First-principles data

copper substituting for Si at the Σ3 (112)[1-10] symmetric tilt grain boundary in fluorite CoSi2 (solute coverage of 0.96 nm⁻²) was studied in DFT (r2SCAN) (remark: not checked against measurements), where its energy of segregation from the same kind of site in bulk CoSi2 to the most stable site (negative if bound) equals -1.20 eV.
Intact adsorbed H2O on amorphous HfO2 with 6.7 F per nm² (coverage 0.84 per nm²) was studied in r²SCAN on r²SCAN+rVV10 geometries (remark: one small patch, and a learned potential made the glass; the surface is metastable, as it has a lower form; a bond of the surface opens), where its adsorbate-induced VL shift vs. the surface before adsorption equals -0.23 eV.